Calculated properties

crystal  space group  functional  ρλ product along the least favorable axis [×10⁻¹⁶ Ω m²]
Ir2RhAc4  C2/m  r2SCAN meta-GGA  25.7